First-principles data

* LiSn4Se8 (lithium tin selenide) (space group F-43m, No. 216): r²SCAN+rVV10 net spin moment 0.00 μ_B/atom
* Pd3Si (palladium silicide) (space group R-3c, No. 167): r2SCAN net spin moment 0.00 μ_B/atom
* RbLiPb2Te3 (rubidium lithium lead telluride) (space group R3m, No. 160): r²SCAN+rVV10 net spin moment 0.00 μ_B/atom
* CuZnAsSe4 (space group I-4, No. 82): r2SCAN net spin moment 0.00 μ_B/atom